First-principles data

An inhibitor layer of aniline (bound by aniline + Cl* → C6H6N* + HCl) on SiO2(101) (α-cristobalite, 4.9 surface Cl/nm²) (in-plane cell area 1.63 nm²) was studied in optB88-vdW//r²SCAN+rVV10 (remark: r2SCAN+rVV10 missed its lab check on layers' densities and losses; this layer may not form), where its saturation coverage (until sites run out or further molecules gain over 0.5 eV less than the first) equals 4.9 molecules per nm².
Within transition-state theory on rev-vdW-DF2//r²SCAN+rVV10, the reaction RuO4 → RuO3* + O* at a full inhibitor layer of isopropanol (bound by iPrOH → C3H7O* + ½ H2; 5.0 per nm²), less one molecule per cell, on clean (100) surface of TiN (lateral cell area 1.78 nm², under 10 Pa of gas) (remark: not checked against measurements; from a constrained structure, not a true saddle; its electronic state is in doubt; other bonds change too; with estimated vibrations) is found to have a log10 of the net rate per site in s⁻¹, ignoring competing reactions (150 °C) of 4.3, a log10 of the net rate per site in s⁻¹, ignoring competing reactions (250 °C) of 4.3 and a log10 of the net rate per site in s⁻¹, ignoring competing reactions (350 °C) of 4.2.
A C–In defect pair (CSi–InSi) in c-Si (charge-state-specific ground-state geometry) was studied in r²SCAN (remark: one charge would lose its carrier to a band), where its transition level above valence band (0/-1) equals -0.02 eV, its pressure coefficient of the transition level's height above the valence band (0/-1) equals -3 meV/GPa and its pressure coefficient of the transition level's depth below the conduction band (0/-1) equals -15 meV/GPa.
the fourth transition state in the aqueous cleavage of the Si-Si bond of Si(OH)3-SiH3 (a cluster model of silicon) by water (helped by ethylenediamine) (3 further explicit waters, etchant at 1 mol/L, associative path; at this point: H transfer) was studied in ωB97M-V/SMD//B3LYP-D4, where its intrinsic atomic orbital charge on the central Si equals 1.86 e and its intrinsic atomic orbital charge on the leaving Si equals -0.01 e.